Computed values

cubic Ar (Fm-3m), at 4.5 GPa by HSE06+D3 -> lattice constant a 4.750 Å, density 2.475 g/cm³, mean distance to the nearest neighbour 3.359 Å; vs measured: Ar (fcc, Fm-3m) at ambient pressure: density = 1.771 g/cm³ (0 K)
tetragonal HfZrTi₂V₂Ru₂ (P-4m2) by DFT-LDA -> density of states within about 0.4 eV of the Fermi level 1.130 states/eV per atom, largest spin moment on one atom 1.613 μB
cubic NiAlGe (F-43m) by PBEsol+DMFT -> largest lasting moment of a d shell in the paramagnet 0.036 μB, largest instantaneous moment of a d shell 0.945 μB, mass enhancement of the quasiparticles 1.059
orthorhombic Ba₄La₄Sb₃As (Amm2) by r2SCAN meta-GGA -> formation energy -1.1 eV/atom
Ni2Cu3Au3 (P2/m), on the lattice of Pt2Cu3Au3 by DFT (PBEsol) -> net magnetic moment 0.1 μB/atom
tetragonal Rb₂Sc₂Bi₂Te (I4/mmm) by r2SCAN meta-GGA -> volume 39 Å³/atom
BeZrIrAl (P-43m) by PET-OMat-S (machine-learned potential) -> highest zone-centre vibration of the computed cell 459.0 cm⁻¹, energy relative to the F-43m order 108.6 meV/atom
tetragonal V₃Nb₅ (P4/mmm) by PBEsol+SOC -> density of states within about 0.2 eV of the Fermi level 1.673 states/eV per atom
tetragonal LiNbPt₂ (P4/mmm) by DFT-LDA (remark: doubtful) -> mean Fermi velocity 5.434 10⁵ m/s
monoclinic Au₃Cd₂AsO₆ (C2/m), on the lattice of Ag3Cd2AsO6 by r2SCAN+D3(BJ) -> calculated band gap 0.0 eV
C8H10N2 (P21/c), at 2 GPa by evGW@r2SCAN -> calculated smallest direct gap 10.08 eV
trigonal Ti₅Cu₃Ru₂ (P3m1) by HSE06 hybrid DFT -> density of states within about 0.2 eV of the Fermi level 0.686 states/eV per atom
orthorhombic Sc₃Ga₂Al₃P₈ (Cmm2), +1.6% biaxial strain in the (001) plane, other dimensions held by DFT-LDA -> mean electron effective mass 0.31 m_e
hexagonal VGe₂ (P6₂22) by r2SCAN+rVV10 -> volume 14 Å³/atom
InAlSe2 (I-42d) by DFT (PBEsol) -> hole mass (harmonic mean over directions) 0.430 m_e
hexagonal ScZnGa (P-62m) by BEEF-vdW -> density of states within about 0.2 eV of the Fermi level 0.695 states/eV per atom
tetragonal Cu₃NbS₄ (I-42m), on the lattice of Cu3NbSe4 by r2SCAN meta-GGA -> elastic constant C33 59.49 GPa, elastic constant C44 24.74 GPa, Poisson's ratio (Hill average) 0.233, longitudinal speed of sound in a polycrystal 4.008 km/s, transverse speed of sound in a polycrystal 2.366 km/s, elastic Debye temperature 279.4 K
hexagonal PtS₂ (P6₃mc), on the lattice of PbS2 by SCAN -> hole mass (harmonic mean over directions) 1.019 m_e
monoclinic Ge₄Se₃Te (Pm), -1.6% uniaxial strain along [010] by rev-vdW-DF2 -> hole mass (harmonic mean over directions) 0.315 m_e, energy relative to the unstrained cell 0.978 meV/atom, uniaxial stress, positive in tension -0.761 GPa
orthorhombic CdV₂O₆ (Amm2) by B3PW91 -> calculated band gap 3.7 eV
cubic LaFeO₃ by HSE06 hybrid DFT -> net magnetic moment 1.0 μB/atom; vs measured: LaFeO3 (orthorhombic perovskite, Pnma): saturation moment per atom = 0.0088 μB (single crystal, in a saturating field, weak ferromagnetic moment of canted antiferromagnet)
cubic Ta₆NiAl (Pm-3) by DFT (PBEsol) -> lowest optical phonon at the zone centre (negative if imaginary) 54.21 cm⁻¹
Na2MgCuF6 (R3) by SevenNet-0 (machine-learned potential) -> formation energy -2.6 eV/atom
tetragonal CrMnPt₆ (P4/mmm), +1% biaxial strain in the (110) plane by DFT (PBEsol) -> net magnetic moment 0.8 μB/atom